Computed values

wurtzite gallium mononitride, Cr_{Ga} center, charge 0, spin 3/2, about C1 symmetry, nucleus: Ga with 4 N at 1.94 to 1.96 Å, 3.21 Å from the atom with the most spin | hybrid DFT (HSE06) | quadrupole coupling eQVzz/h of ⁶⁹Ga -3.19 MHz | field-gradient asymmetry η 0.83 | net spin on the atom (in its Voronoi cell) 0.007 electrons | net s spin on the atom (in its PAW sphere) 0.003 electrons | net p spin on the atom (in its PAW sphere) 0.004 electrons | net d spin on the atom (in its PAW sphere) 0.001 electrons